{"compound": "Hf4Al2CN", "space_group": "P-3m1", "method": "PBE", "remark": "doubtful: it includes the strain energy of another functional's geometry", "formation energy per atom [eV/atom]": -0.88}
{"compound": "TiCoGa5", "space_group": "P4/mmm", "method": "rev-vdW-DF2", "atomic volume [Å3/atom]": 15.3}
{"compound": "W2MoSe9", "space_group": "Cmmm", "method": "PET-MAD-S 1.6 (machine-learned potential)", "atomic volume [Å3/atom]": 31.5}
{"compound": "MoReS4", "system": "2D sheet, biaxial in-plane strain ε = +0.8%", "method": "PBEsol", "density of electronic states g(E) within roughly 0.2 eV on either side of the Fermi level [states/eV per atom]": 0.579, "strain energy [meV/atom]": 1.480, "average in-plane stress (tensile positive) [N/m]": 0.927}